First-principles data

PET-MAD-S 1.6 (machine-learned potential) run on ordered Cd0.25Hg0.75Se0.125S0.125Te0.75 (R3m, rhombohedral) finished: elastic modulus C44 = 8.94 GPa, frequency of the highest optical mode at Γ in the computed cell = 226.6 cm^-1, mixing enthalpy with respect to R3m CdHg3SeTe3 and R3m CdHg3STe3 = 0.833 meV atom⁻¹, Poisson's ratio (Hill) = 0.370, vL (polycrystal) = 2.811 km s⁻¹, vt (polycrystal) = 1.277 km s⁻¹
PET-MAD-S 1.6 (machine-learned potential) run on Mo3CP2 (R32, rhombohedral) finished: elastic modulus C44 = 185.2 GPa
PET-OMat-S (machine-learned potential) run on Fe2CoPd (P4/mmm, tetragonal) finished: elastic modulus C44 = 90.05 GPa
MACE-MPA-0 (machine-learned potential) run on Al8C4SO3 (R3m, rhombohedral) (remark: doubtful: it relaxed to a cell whose proportions differ from the given one's by over 8%) finished: elastic modulus C44 = 19.59 GPa, frequency of the highest optical mode at Γ in the computed cell = 821.4 cm^-1, mixing enthalpy with respect to R3m Al2CO and R3m Al2CS = 13.83 meV atom⁻¹, Poisson's ratio (Hill) = 0.269, vL (polycrystal) = 6.878 km s⁻¹, vt (polycrystal) = 3.867 km s⁻¹
EAM (force field) run on Au4Ag (R-3m, rhombohedral) finished: elastic modulus C44 = 25.16 GPa
PET-OMat-S (machine-learned potential) run on alpha-MgH2 (P42/mnm, tetragonal) finished: elastic modulus C44 = 33.94 GPa, Poisson's ratio (Hill) = 0.224, vL (polycrystal) = 8.139 km s⁻¹, vt (polycrystal) = 4.854 km s⁻¹, θD from the mean sound velocity = 737.1 K
PET-OMat-S (machine-learned potential) run on Th2Cu (I4/mcm, tetragonal) finished: elastic modulus C44 = 24.77 GPa, Poisson's ratio (Hill) = 0.376, vL (polycrystal) = 2.797 km s⁻¹, vt (polycrystal) = 1.247 km s⁻¹, θD from the mean sound velocity = 141.9 K
PET-OMat-S+D3(BJ) (machine-learned potential) run on InGaAlAs3 (P3m1, trigonal) finished: elastic modulus C44 = 27.63 GPa
MACE-MPA-0 (machine-learned potential) run on CoCuSbAs (P3m1, trigonal) finished: elastic modulus C44 = 25.02 GPa, Poisson's ratio (Hill) = 0.349, vL (polycrystal) = 4.295 km s⁻¹, vt (polycrystal) = 2.067 km s⁻¹, θD from the mean sound velocity = 271.6 K
MACE-MPA-0 (machine-learned potential) run on Sn2PbO4 (P42/mbc) finished: elastic modulus C44 = 18.27 GPa, frequency of the highest optical mode at Γ in the computed cell = 443.5 cm^-1, mixing enthalpy with respect to P42/mbc Pb3O4 and P42/mbc Sn3O4 = 188.5 meV atom⁻¹, Poisson's ratio (Hill) = 0.354
PET-OMAD-S (machine-learned potential) run on ordered Ta0.5Nb0.5C (P-6m2, hexagonal) finished: elastic modulus C44 = 127.0 GPa, Poisson's ratio (Hill) = 0.354
MACE-MPA-0 (machine-learned potential) run on NiZnInBi (P3m1, trigonal) finished: elastic modulus C44 = 27.52 GPa, Poisson's ratio (Hill) = 0.309, vL (polycrystal) = 3.198 km s⁻¹, vt (polycrystal) = 1.682 km s⁻¹, θD from the mean sound velocity = 203.1 K